Simulation summary

Cs4AgAuF [P21/m, #11]
functional: r2SCAN
2p orbital population per F atom (occupied states): 5.9
occupied F 2p band centre relative to EF: -5.58 eV